Task: estimate the r2SCAN, of the electrons alone, at long wavelengths result for ZnGaPS (space group No. 160).
Answer: birefringence 0.061 and refractive index 2.694

Task: estimate the PBEsol+U, on the structure from r2SCAN+U, of the electrons alone, at long wavelengths result for Bi$_2$CoMnO$_6$ (space group No. 15).
Answer: birefringence 0.130 and refractive index 3.052

Task: estimate the r2SCAN, of the electrons alone, at long wavelengths result for Mg2Ge2As3P (space group C2).
Answer: birefringence 0.135 and refractive index 3.095

Q: What does r2SCAN, of the electrons alone, at long wavelengths give for CuSc$_5$S$_8$ (space group No. 216)?
A: The birefringence is 0.000 and the refractive index is 2.704.

Q: What does r2SCAN, of the electrons alone, at long wavelengths give for Li$_2$ZrTeO$_6$ (space group No. 146)?
A: The birefringence is 0.041 and the refractive index is 1.992.

Task: estimate the HSE06, of the electrons alone, at long wavelengths result for ZrSi2O6 (space group C2/c).
Answer: birefringence 0.054 and refractive index 1.695

Q: What does HSE06, on the structure from r2SCAN, of the electrons alone, at long wavelengths give for K$_2$V$_3$O$_8$ fresnoite?
A: The birefringence is 0.223 and the refractive index is 1.780.

Q: What does r2SCANh, of the electrons alone, at long wavelengths give for YInO$_3$ (yttrium indium oxide) (space group No. 185)?
A: The birefringence is 0.026 and the refractive index is 1.960.

Q: What does r2SCANh, of the electrons alone, at long wavelengths give for SrMo3O10 (space group P21/c)?
A: The birefringence is 0.255 and the refractive index is 2.055.

Task: estimate the HSE06+D3, of the electrons alone, at long wavelengths result for chalcopyrite-ordered Ga$_2$SbAs.
Answer: birefringence 0.002 and refractive index 3.468

Task: estimate the r2SCAN, of the electrons alone, at long wavelengths result for Ga$_2$SeS (space group No. 164).
Answer: birefringence 0.339 and refractive index 2.517

Task: estimate the HSE06, on the structure from r2SCAN+U, of the electrons alone, at long wavelengths result for NbV2O6 (space group P1).
Answer: birefringence 0.148 and refractive index 2.312

Experiment gives LiYF4 (I41/a) a refractive index of 1.477 (single crystal, at 633 nm).
Task: estimate the r2SCAN0, of the electrons alone, at long wavelengths result for LiYF4 (space group I41/a).
Answer: birefringence 0.025 and refractive index 1.460

Q: What does r2SCANh, of the electrons alone, at long wavelengths give for BeSnAsP (space group No. 9)?
A: The birefringence is 0.107 and the refractive index is 3.164.

Q: What does PBEsol+U, on the structure from r2SCAN+U, of the electrons alone, at long wavelengths give for Ba$_4$Mo$_3$O$_{10}$ (space group No. 139)?
A: The birefringence is 0.380 and the refractive index is 2.600.

Q: What does HSEsol, of the electrons alone, at long wavelengths give for Al$_2$SbAs (space group No. 122)?
A: The birefringence is 0.001 and the refractive index is 3.046.

Task: estimate the PBE0, of the electrons alone, at long wavelengths result for Ba5Dy8Zn4O21 (space group I4/m).
Answer: birefringence 0.003 and refractive index 1.990

Task: estimate the HSE06, of the electrons alone, at long wavelengths result for BaSb$_2$O$_6$ (barium antimonate) (space group No. 162).
Answer: birefringence 0.126 and refractive index 1.764

Q: What does HSE06, on the structure from r2SCAN, of the electrons alone, at long wavelengths give for Gd$_3$AlS$_6$ (space group No. 36)?
A: The birefringence is 0.045 and the refractive index is 2.352.

Task: estimate the r2SCAN, of the electrons alone, at long wavelengths result for BaAg$_2$SiS$_4$ (space group No. 23).
Answer: birefringence 0.179 and refractive index 2.396

Q: What does HSE06, on the structure from r2SCAN+U, of the electrons alone, at long wavelengths give for Bi$_{17}$W$_3$O$_{34}$ (space group No. 1)?
A: The birefringence is 0.083 and the refractive index is 2.290.

Q: What does HSE06, on the structure from r2SCAN+U, of the electrons alone, at long wavelengths give for GaTiF$_6$ (space group No. 2)?
A: The birefringence is 0.016 and the refractive index is 1.494.

Q: What does HSEsol, of the electrons alone, at long wavelengths give for Al$_2$SnTe (space group No. 122)?
A: The birefringence is 0.038 and the refractive index is 3.314.

Q: What does HSEsol, of the electrons alone, at long wavelengths give for Zn3Al2Te6 (space group R3)?
A: The birefringence is 0.043 and the refractive index is 2.686.

Task: estimate the r2SCAN, of the electrons alone, at long wavelengths result for Y$_3$InO$_6$ (space group No. 206).
Answer: birefringence 0.000 and refractive index 1.968

Q: What does r2SCANh, of the electrons alone, at long wavelengths give for Rb$_2$Ti$_6$O$_{13}$ (rubidium hexatitanate) (space group No. 12)?
A: The birefringence is 0.204 and the refractive index is 2.130.

Task: estimate the r2SCANh, of the electrons alone, at long wavelengths result for orthorhombic Tb$_2$TiO$_5$.
Answer: birefringence 0.028 and refractive index 1.995

Task: estimate the r2SCAN0, of the electrons alone, at long wavelengths result for Li$_3$Ca$_2$SbO$_6$ (space group No. 12).
Answer: birefringence 0.077 and refractive index 1.725

Q: What does r2SCANh, of the electrons alone, at long wavelengths give for MgBe$_2$Te$_3$ (space group No. 9)?
A: The birefringence is 0.013 and the refractive index is 2.460.

Q: What does HSE06, of the electrons alone, at long wavelengths give for BaW$_2$O$_6$ (space group No. 12)?
A: The birefringence is 0.567 and the refractive index is 2.074.

Task: estimate the HSE06, of the electrons alone, at long wavelengths result for Ga$_2$Ge$_2$O$_7$ (space group No. 15).
Answer: birefringence 0.043 and refractive index 1.768

Q: What does HSEsol, of the electrons alone, at long wavelengths give for CuPt-ordered InGaAs$_2$ (space group No. 160)?
A: The birefringence is 0.028 and the refractive index is 3.431.